First-principles data

Q: What does HSE06 on r²SCAN geometries give for an O atom (bonded to 3 Ga at 1.86 to 1.93 Å) in amorphous InGaZnO4 (cooled at 270 K/ps) (defect-free, quenched sample 5) (remark: such values missed their lab check; a learned potential made the glass)?
A: The ¹⁷O quadrupolar coupling constant C_Q is 6.53 MHz.